compound & space group & system & theory & remark & result \\
\hline
Sn1 Zr2 & Pnma, No. 62 & neutral Zr interstitial, 24-atom cell, Zr-rich & DFT-HSE06 & doubtful: it includes the strain energy of another functional's geometry & ΔEf 4.7 eV \\
Ir1 O1 Sc3 & R-3c, No. 167 & - & SG4 & - & density of states within about 0.2 eV of the Fermi energy 1.018 states/eV per atom \\
Ca6 Ni1 Sb2 & P-62m, No. 189 & As-for-Sb substitution, 1 in 12 & SOGGA & - & density of states within about 0.4 eV of the Fermi energy 0.605 states/eV per atom \\
C1 Ge10 Si5 & Pm, No. 6 & In-for-Ge substitution (site 3 of 10), 1 in 20 & DFT-r2SCAN & - & cell parameter a 6.699 angstrom; b lattice parameter 3.833 angstrom; c lattice constant 12.86 angstrom; ⟨dNN⟩ at the dopant site 2.224 angstrom; relative variation of the volume per atom 1.469 % \\
Ag4 Ca5 Pd1 & P4/mmm, No. 123 & - & PET-OMat-S (machine-learned potential) & - & formation enthalpy -0.4 eV atom⁻¹ \\
O1 Sc6 Sn2 (0001) & P-3m1, No. 164 & 20.4 Å film & OFR2 & doubtful: it includes the strain energy of another functional's geometry & surface energy 1.3 J m-2 \\
In3 Pt2 & P-3m1, No. 164 & Ir-for-Pt substitution, 1 in 12 & DFT-HSE06 & doubtful: it includes the strain energy of another functional's geometry & ΔE_sub 0.8 eV \\
Be4 Fe3 Ru1 Si4 & Imm2, No. 44 & - & DFT-HSE06 & - & theoretical energy band gap 1.2 eV \\